Q: What does r²SCAN+rVV10 give for t-HfO₂:Tm (P42/nmc) with 6.25% Tm on the cation sublattice and 1.56% charge-compensating V_O on the O sublattice (σ = 0, single SQS configuration, Hf₃₀Tm₂O₆₃)?
A: The CN_eff(Tm) is 7.7, the mean bond length around Tm is 2.297 Å, the CN_eff(Hf) is 6.7, the mean bond length around Hf is 2.142 Å, the CN_eff(O) is 3.4 and the mean bond length around O is 2.150 Å.